First-principles data

With DFT (r2SCAN), we obtain for the neutral O vacancy (VO) (3-fold site) in Ti2CdZnO6 (R3) (40-atom simulation cell, with respect to the elemental phases) a formation enthalpy of 5.15 eV.

With WC, we obtain for a two-dimensional (2D) nanosheet of ReMo2S5Se (remark: doubtful) an electron work function of 4.43 eV.